Relaxed structures from a DFT study of S on Sb's site at the Ga core of the 30° Shockley partial in GaSb (F-43m)

They can include metastable forms and reference structures, such as a clean host or a free molecule. Learned potentials proposed many of the starting structures, and made any amorphous part.

The defect in the dipole's cell (Ga288SSb287, charge +1), relaxed in r2SCAN:
576
Lattice="23.1983 -21.2788 1.0439 21.9976 21.2788 -0.9209 0 0 17.3492" pbc="T T T"
Sb 13.516 10.189 -0.387
Ga 31.077 11.066 -0.315
Sb 18.606 6.64 -0.197
Sb 26.13 6.626 -0.163
Ga 21.116 7.514 -0.163
Ga 28.624 7.503 -0.223
Sb 21.088 10.169 -0.177
Sb 28.595 10.154 -0.227
Ga 23.595 11.047 -0.172
Ga 16.044 11.056 -0.249
Sb 16.072 13.721 -0.22
Ga 26.096 14.585 -0.165
Sb 23.707 3.086 -0.077
Ga 18.673 3.987 -0.125
Ga 26.196 3.976 -0.105
Sb 23.595 13.703 -0.134
Ga 18.596 14.596 -0.145
Sb 26.122 17.241 -0.086
Sb 18.659 17.254 -0.057
Ga 21.182 18.153 -0.028
Ga 23.831 0.435 0.052
Ga 16.464 0.453 0.06
Sb 14.021 -0.481 0.151
Ga 14.039 -3.144 0.305
Ga 29.058 -3.105 0.259
Sb 31.692 -7.494 0.433
Sb 34.223 -3.803 0.445
Ga 11.613 -6.827 0.5
Sb 11.63 -4.214 0.509
Sb 9.081 -7.582 0.639
Ga 34.19 -6.52 0.562
Ga 6.61 -3.133 0.772
Ga 36.794 -3.035 0.925
Sb 6.649 -0.454 0.933
Ga 4.212 0.479 1.045
Sb 44.588 -0.459 1.181
Ga 42.113 0.448 1.244
Sb 4.567 3.12 1.305
Sb 36.843 -0.393 1.386
Ga 7.123 3.988 1.375
Sb 7.18 6.651 1.479
Ga 37.296 4.018 1.616
Sb 37.339 6.665 1.653
Ga 9.717 7.5 1.693
Sb 12.361 3.046 1.832
Sb 34.798 3.156 1.805
Ga 32.363 7.568 1.796
Sb 32.344 10.205 1.825
Ga 12.254 11.103 1.753
Ga 14.867 3.98 1.95
Sb 14.811 6.641 1.863
Sb 29.889 6.639 1.938
Sb 17.312 10.179 1.934
Sb 10.368 -0.674 2.004
Ga 29.937 3.989 2.003
Sb 22.374 6.627 2.016
Ga 17.33 7.52 1.957
Ga 24.875 7.507 2.007
Sb 24.844 10.159 1.994
Ga 27.344 11.033 1.951
Ga 19.829 11.055 1.989
Sb 19.842 13.713 2.028
Sb 27.335 13.685 1.984
Ga 22.353 14.596 2.046
Sb 19.942 3.094 2.068
Sb 27.459 3.091 2.067
Ga 22.442 3.975 2.079
Sb 22.403 17.253 2.134
Ga 24.91 18.149 2.111
Sb 25.123 -0.458 2.214
S 32.493 -0.432 2.201
Ga 20.101 0.445 2.244
Ga 27.605 0.442 2.175
Ga 22.771 -17.262 2.346
Sb 17.614 -0.447 2.29
Ga 12.737 0.438 2.264
Sb 20.267 -18.166 2.378
Sb 22.838 -14.605 2.428
Ga 25.351 -13.716 2.441
Ga 22.828 -6.645 2.441
Sb 22.766 -3.99 2.372
Ga 17.755 -3.101 2.396
Ga 25.267 -3.109 2.377
Ga 17.837 -13.724 2.491
Sb 17.847 -11.071 2.519
Sb 25.379 -11.055 2.474
Ga 20.347 -10.183 2.472
Ga 27.897 -10.169 2.522
Sb 20.326 -7.528 2.456
Sb 27.897 -7.5 2.497
Ga 15.317 -6.661 2.536
Sb 15.275 -4.007 2.483
Sb 30.352 -3.924 2.482
Ga 32.846 -2.948 2.535
Ga 30.424 -6.61 2.579
Ga 10.339 -3.264 2.615
Sb 32.942 -11.096 2.687
Ga 12.853 -10.221 2.659
Sb 12.837 -7.579 2.693
Sb 35.477 -7.49 2.739
Ga 34.663 0.625 2.697
Ga 7.828 -6.716 2.826
Sb 7.843 -4.073 2.887
Ga 38.013 -6.653 2.981
Ga 8.111 0.452 2.993
Sb 38.066 -3.993 3.071
Ga 40.613 -3.123 3.162
Sb 3.047 -0.46 3.219
Ga 0.573 0.455 3.283
Sb 40.842 -0.463 3.381
Ga 38.369 0.412 3.468
Sb 8.433 3.068 3.53
Sb 38.54 3.09 3.728
Ga 36.116 7.556 3.841
Ga 11 3.885 3.924
Sb 10.996 6.577 3.894
Ga 33.64 4.17 3.956
Sb 33.595 6.774 3.971
Ga 13.514 7.506 4.005
Sb 13.516 10.188 3.951
Ga 31.096 11.053 4.021
Sb 31.236 3.061 4.116
Sb 18.599 6.633 4.142
Ga 28.636 7.513 4.115
Sb 28.602 10.164 4.11
Ga 16.041 11.064 4.09
Sb 16.06 13.73 4.122
Sb 16.152 3.094 4.163
Ga 18.666 3.977 4.217
Ga 26.2 3.974 4.231
Sb 26.142 6.626 4.171
Ga 21.11 7.511 4.177
Sb 21.088 10.167 4.16
Ga 23.595 11.049 4.167
Sb 23.605 13.707 4.202
Ga 18.585 14.601 4.198
Ga 26.11 14.591 4.171
Sb 26.158 17.251 4.248
Ga 31.329 0.373 4.25
Sb 23.712 3.088 4.258
Sb 18.638 17.259 4.292
Ga 21.159 18.154 4.315
Sb 21.396 -0.45 4.4
Sb 28.837 -0.472 4.356
Ga 16.297 0.448 4.429
Ga 23.88 0.439 4.378
Sb 23.999 -18.161 4.509
Ga 26.522 -17.261 4.525
Ga 21.509 -3.102 4.532
Sb 13.796 -0.475 4.545
Ga 19.027 -17.268 4.563
Sb 19.083 -14.613 4.641
Sb 26.596 -14.603 4.613
Ga 21.584 -13.723 4.604
Sb 21.599 -11.067 4.638
Ga 24.106 -10.184 4.638
Sb 24.089 -7.528 4.619
Ga 26.599 -6.654 4.649
Ga 19.077 -6.645 4.627
Sb 19.018 -3.992 4.563
Sb 26.533 -4 4.572
Ga 14.012 -3.125 4.646
Ga 29.034 -3.112 4.627
Ga 29.12 -13.723 4.68
Sb 29.158 -11.056 4.704
Ga 16.607 -10.183 4.698
Sb 16.584 -7.534 4.689
Sb 14.121 -11.09 4.792
Ga 31.684 -10.177 4.826
Sb 31.7 -7.493 4.774
Ga 11.55 -6.653 4.847
Sb 34.247 -3.834 4.766
Ga 34.213 -6.545 4.855
Sb 11.525 -3.982 4.861
Sb 9.075 -7.578 4.977
Ga 6.67 -3.145 5.103
Ga 36.825 -3.066 5.242
Sb 6.915 -0.478 5.211
Ga 34.839 0.661 5.216
Ga 4.415 0.452 5.336
Sb 44.49 -0.455 5.543
Ga 42.006 0.451 5.616
Sb 4.595 3.11 5.631
Sb 37.16 -0.446 5.669
Ga 7.138 3.981 5.693
Sb 7.191 6.647 5.803
Ga 37.342 4.053 5.913
Sb 37.361 6.691 5.988
Ga 9.723 7.502 6.022
Sb 34.867 3.184 6.05
Ga 12.252 11.113 6.086
Sb 12.322 3.028 6.189
Sb 14.798 6.625 6.206
Ga 32.36 7.564 6.178
Sb 32.343 10.201 6.182
Ga 29.952 3.941 6.29
Ga 14.847 3.957 6.295
Sb 29.896 6.606 6.261
Ga 17.321 7.51 6.295
Ga 24.878 7.503 6.339
Sb 17.308 10.171 6.268
Sb 24.843 10.155 6.33
Ga 19.826 11.049 6.325
Ga 27.342 11.029 6.29
Sb 27.329 13.679 6.329
Sb 32.713 -0.42 6.418
Sb 19.949 3.094 6.404
Sb 27.461 3.084 6.4
Ga 22.448 3.974 6.416
Sb 22.378 6.626 6.351
Sb 19.844 13.707 6.359
Ga 22.356 14.595 6.377
Ga 24.918 18.155 6.434
Ga 20.127 0.445 6.542
Ga 27.611 0.437 6.538
Sb 22.41 17.253 6.458
Sb 17.647 -0.452 6.562
Sb 25.124 -0.458 6.566
Sb 20.243 -18.165 6.72
Ga 22.754 -17.266 6.688
Sb 22.765 -3.989 6.716
Ga 17.757 -3.105 6.721
Ga 25.265 -3.109 6.722
Sb 22.825 -14.61 6.767
Ga 17.855 -13.708 6.825
Ga 25.336 -13.72 6.78
Sb 25.367 -11.062 6.81
Ga 20.353 -10.177 6.813
Sb 20.327 -7.523 6.8
Sb 27.882 -7.523 6.833
Ga 22.829 -6.643 6.783
Sb 15.278 -4.012 6.802
Sb 30.368 -3.969 6.818
Ga 12.572 0.422 6.766
Sb 17.855 -11.059 6.859
Ga 27.885 -10.184 6.862
Ga 15.322 -6.666 6.86
Ga 30.399 -6.634 6.915
Ga 32.886 -3.05 6.874
Sb 32.943 -11.094 7.022
Ga 12.852 -10.228 6.96
Sb 12.841 -7.587 6.957
Sb 35.467 -7.479 7.077
Ga 10.309 -3.26 7.14
Ga 7.822 -6.727 7.171
Ga 38.001 -6.644 7.33
Sb 7.82 -4.087 7.26
Sb 38.045 -3.98 7.436
Ga 40.589 -3.111 7.514
Sb 3.097 -0.452 7.475
Ga 7.939 0.478 7.499
Ga 0.619 0.456 7.554
Sb 10.292 -0.667 7.753
Sb 40.749 -0.447 7.785
Ga 38.264 0.495 7.932
Sb 8.393 3.091 7.887
Sb 38.508 3.148 8.083
Sb 10.984 6.585 8.235
Ga 36.113 7.564 8.178
Ga 10.977 3.898 8.273
Ga 33.646 3.995 8.288
Sb 33.633 6.654 8.298
Ga 13.507 7.511 8.342
Sb 13.513 10.192 8.285
Ga 28.636 7.482 8.441
Sb 28.6 10.138 8.44
Ga 16.041 11.058 8.424
Ga 31.079 11.06 8.357
Sb 16.171 3.093 8.5
Sb 31.18 3.112 8.486
Sb 18.606 6.64 8.479
Sb 26.136 6.619 8.508
Ga 21.117 7.514 8.513
Sb 21.087 10.169 8.499
Ga 23.594 11.047 8.504
Sb 16.068 13.723 8.453
Sb 23.593 13.703 8.541
Ga 18.593 14.598 8.528
Ga 26.095 14.584 8.51
Ga 31.376 0.473 8.577
Sb 23.715 3.083 8.595
Ga 18.674 3.987 8.551
Ga 26.206 3.968 8.569
Sb 26.12 17.241 8.589
Sb 18.657 17.256 8.616
Ga 21.18 18.155 8.645
Sb 28.9 -0.457 8.7
Sb 21.358 -0.449 8.745
Ga 23.851 0.432 8.721
Ga 16.467 0.454 8.738
Sb 24.008 -18.162 8.836
Ga 26.53 -17.265 8.85
Sb 14.023 -0.481 8.828
Ga 19.019 -17.264 8.911
Sb 26.599 -14.609 8.941
Ga 21.582 -13.723 8.946
Sb 19.005 -3.986 8.902
Sb 26.55 -3.992 8.906
Ga 21.498 -3.101 8.87
Ga 29.058 -3.106 8.948
Sb 19.079 -14.608 8.983
Ga 29.125 -13.738 9.011
Sb 21.602 -11.066 8.976
Sb 29.156 -11.07 9.04
Ga 16.596 -10.185 9.037
Ga 24.108 -10.183 8.977
Sb 16.569 -7.533 9.03
Sb 24.094 -7.527 8.957
Ga 19.064 -6.641 8.966
Ga 26.603 -6.648 8.985
Ga 14.039 -3.144 8.98
Sb 14.098 -11.066 9.13
Sb 31.69 -7.506 9.112
Sb 34.229 -3.88 9.123
Ga 31.679 -10.185 9.164
Ga 11.613 -6.829 9.174
Ga 34.207 -6.566 9.216
Sb 11.63 -4.215 9.183
Sb 9.082 -7.587 9.313
Ga 6.609 -3.132 9.447
Ga 36.778 -3.033 9.603
Sb 6.646 -0.454 9.607
Ga 4.207 0.478 9.718
Sb 44.587 -0.457 9.849
Ga 42.112 0.449 9.911
Sb 4.564 3.12 9.979
Sb 36.931 -0.389 10.076
Ga 7.121 3.987 10.05
Sb 7.178 6.649 10.154
Ga 37.319 4.061 10.296
Sb 37.358 6.697 10.331
Ga 9.715 7.5 10.368
Ga 12.253 11.1 10.43
Sb 12.361 3.048 10.507
Sb 34.836 3.218 10.497
Sb 14.808 6.647 10.54
Ga 32.368 7.56 10.467
Sb 32.347 10.199 10.496
Ga 14.865 3.985 10.625
Sb 29.894 6.63 10.611
Ga 17.329 7.522 10.631
Sb 17.309 10.181 10.608
Ga 27.349 11.023 10.62
Sb 10.367 -0.675 10.679
Sb 19.948 3.093 10.743
Sb 27.466 3.087 10.743
Ga 29.947 3.978 10.681
Sb 22.379 6.624 10.69
Ga 24.881 7.502 10.679
Sb 24.846 10.155 10.667
Ga 19.826 11.056 10.664
Sb 19.838 13.714 10.702
Sb 27.337 13.677 10.656
Ga 22.35 14.597 10.72
Sb 32.519 -0.435 10.832
Ga 22.45 3.971 10.753
Sb 22.4 17.254 10.808
Ga 24.908 18.15 10.786
Sb 25.137 -0.457 10.894
Ga 12.736 0.439 10.938
Ga 20.116 0.445 10.919
Ga 27.624 0.437 10.857
Ga 22.765 -17.267 11.02
Sb 22.77 -3.987 11.047
Sb 17.625 -0.446 10.965
Sb 20.26 -18.166 11.052
Sb 22.833 -14.611 11.102
Ga 25.344 -13.727 11.115
Sb 25.367 -11.069 11.148
Ga 20.353 -10.175 11.147
Sb 20.33 -7.522 11.131
Ga 22.83 -6.641 11.116
Ga 17.758 -3.1 11.071
Ga 25.272 -3.108 11.053
Ga 17.852 -13.706 11.168
Sb 17.855 -11.057 11.194
Ga 27.882 -10.191 11.196
Sb 27.875 -7.531 11.17
Ga 15.318 -6.66 11.21
Sb 15.277 -4.006 11.157
Sb 30.35 -3.985 11.157
Ga 32.856 -3.054 11.212
Ga 12.854 -10.221 11.334
Ga 30.388 -6.645 11.253
Ga 10.338 -3.265 11.289
Ga 34.812 0.707 11.336
Sb 32.94 -11.098 11.362
Sb 12.839 -7.579 11.367
Sb 35.475 -7.499 11.419
Ga 7.829 -6.718 11.499
Sb 7.843 -4.074 11.56
Ga 38.01 -6.654 11.656
Sb 38.066 -3.993 11.742
Ga 8.108 0.452 11.667
Ga 40.615 -3.126 11.839
Sb 3.043 -0.46 11.893
Ga 0.568 0.455 11.958
Sb 40.889 -0.472 12.068
Ga 38.429 0.4 12.165
Sb 8.432 3.068 12.205
Sb 38.541 3.089 12.405
Ga 36.118 7.564 12.519
Ga 10.999 3.886 12.599
Sb 10.994 6.579 12.57
Sb 13.511 10.197 12.635
Ga 33.633 4.179 12.654
Sb 33.596 6.783 12.651
Ga 13.511 7.513 12.685
Ga 31.098 11.051 12.692
Sb 16.153 3.095 12.835
Sb 31.217 3.097 12.835
Sb 18.6 6.633 12.815
Sb 26.146 6.624 12.847
Ga 21.112 7.51 12.849
Ga 28.641 7.508 12.789
Sb 21.088 10.167 12.833
Sb 28.605 10.16 12.784
Ga 23.596 11.048 12.839
Ga 16.039 11.064 12.766
Sb 16.057 13.73 12.798
Ga 26.111 14.588 12.842
Sb 23.718 3.087 12.935
Ga 18.668 3.977 12.89
Ga 26.207 3.971 12.906
Sb 23.605 13.706 12.874
Ga 18.583 14.599 12.875
Sb 26.158 17.249 12.921
Ga 31.288 0.427 13.031
Sb 18.638 17.256 12.969
Ga 21.159 18.153 12.992
Sb 28.824 -0.457 13.079
Sb 21.41 -0.448 13.08
Ga 16.299 0.449 13.101
Ga 23.9 0.438 13.063
Sb 23.996 -18.162 13.183
Ga 19.024 -17.269 13.242
Ga 26.519 -17.263 13.2
Sb 19.022 -3.989 13.238
Sb 26.543 -3.997 13.245
Ga 21.513 -3.1 13.206
Sb 13.797 -0.475 13.218
Sb 19.086 -14.612 13.316
Sb 26.594 -14.606 13.288
Ga 21.586 -13.723 13.28
Sb 21.6 -11.066 13.313
Ga 24.106 -10.184 13.313
Sb 24.088 -7.528 13.294
Ga 26.597 -6.652 13.322
Ga 19.08 -6.641 13.302
Ga 14.012 -3.125 13.32
Ga 29.048 -3.104 13.286
Ga 29.118 -13.727 13.356
Sb 29.155 -11.062 13.379
Ga 16.61 -10.178 13.375
Sb 16.587 -7.53 13.365
Sb 31.696 -7.502 13.445
Sb 34.246 -3.876 13.443
Sb 14.124 -11.083 13.469
Ga 31.68 -10.18 13.502
Ga 11.55 -6.653 13.521
Ga 34.214 -6.562 13.547
Sb 11.525 -3.982 13.535
Sb 9.076 -7.579 13.65
Ga 6.669 -3.146 13.777
Ga 36.818 -3.081 13.914
Sb 6.913 -0.478 13.885
Ga 34.916 0.706 13.851
Ga 4.412 0.452 14.011
Sb 44.5 -0.458 14.229
Sb 37.193 -0.466 14.35
Ga 42.02 0.449 14.309
Sb 4.594 3.111 14.306
Ga 7.137 3.981 14.369
Sb 7.191 6.648 14.479
Ga 37.35 4.065 14.59
Sb 34.879 3.205 14.743
Sb 37.369 6.7 14.664
Ga 9.723 7.503 14.699
Ga 12.248 11.124 14.777
Sb 12.322 3.028 14.863
Sb 14.799 6.625 14.881
Ga 32.357 7.577 14.853
Sb 17.309 10.171 14.942
Sb 32.343 10.211 14.859
Ga 14.847 3.956 14.969
Ga 29.942 3.971 14.982
Sb 22.378 6.627 15.024
Sb 29.89 6.63 14.958
Ga 17.321 7.51 14.968
Ga 24.878 7.505 15.012
Sb 24.843 10.156 15.004
Ga 19.828 11.047 14.999
Ga 27.343 11.03 14.963
Sb 19.846 13.706 15.034
Sb 27.329 13.68 15.001
Sb 19.949 3.094 15.078
Sb 27.46 3.09 15.088
Ga 22.448 3.975 15.089
Ga 22.358 14.594 15.052
Sb 22.412 17.251 15.134
Ga 24.92 18.154 15.108
Sb 17.647 -0.452 15.235
Sb 32.786 -0.38 15.151
Ga 20.126 0.446 15.214
Ga 27.619 0.444 15.244
Sb 25.131 -0.454 15.271
Sb 20.245 -18.166 15.398
Ga 22.755 -17.265 15.365
Sb 22.827 -14.609 15.444
Sb 22.769 -3.986 15.391
Ga 17.758 -3.105 15.395
Ga 25.27 -3.106 15.391
Ga 12.572 0.422 15.438
Ga 17.861 -13.702 15.499
Ga 25.338 -13.718 15.456
Sb 17.859 -11.054 15.535
Sb 25.369 -11.06 15.486
Ga 20.357 -10.173 15.488
Ga 27.886 -10.18 15.535
Sb 20.331 -7.52 15.476
Sb 27.885 -7.518 15.505
Ga 15.323 -6.664 15.536
Ga 22.832 -6.64 15.458
Sb 15.278 -4.011 15.477
Sb 30.375 -3.96 15.484
Ga 32.887 -3.019 15.524
Ga 12.853 -10.224 15.636
Sb 12.842 -7.584 15.633
Ga 30.402 -6.626 15.581
Sb 32.943 -11.092 15.699
Sb 35.46 -7.464 15.776
Ga 7.822 -6.727 15.843
Ga 10.309 -3.26 15.814
Sb 7.82 -4.088 15.934
Ga 38.002 -6.647 16.009
Sb 38.048 -3.985 16.106
Ga 40.592 -3.112 16.192
Sb 3.102 -0.454 16.154
Ga 0.625 0.456 16.238
Ga 7.938 0.477 16.173
Sb 10.292 -0.667 16.426
Sb 40.749 -0.45 16.476
Ga 38.254 0.481 16.612
Sb 8.394 3.09 16.561
Sb 38.508 3.135 16.756
Ga 10.977 3.897 16.948
Sb 10.985 6.584 16.91
Ga 36.117 7.567 16.853
Ga 33.65 4.026 16.959
Sb 33.631 6.675 16.977
Ga 13.508 7.508 17.018
Sb 16.171 3.091 17.172
Sb 31.193 3.122 17.183
Ga 31.443 0.474 17.312
Sb 28.949 -0.457 17.416
Sb 21.343 -0.45 17.423
Sb 24.011 -18.161 17.512
Ga 26.533 -17.263 17.525
Ga 21.497 -3.101 17.544
Ga 19.019 -17.269 17.589
Sb 26.602 -14.605 17.616
Ga 21.582 -13.723 17.622
Sb 24.099 -7.523 17.633
Ga 19.063 -6.642 17.641
Sb 19.004 -3.987 17.577
Sb 26.55 -3.987 17.579
Sb 19.078 -14.612 17.658
Ga 29.128 -13.733 17.687
Sb 21.604 -11.066 17.652
Sb 29.159 -11.063 17.714
Ga 16.597 -10.184 17.712
Ga 24.111 -10.18 17.653
Sb 16.569 -7.533 17.706
Ga 26.61 -6.644 17.659
Sb 14.1 -11.064 17.806
Ga 31.682 -10.178 17.841
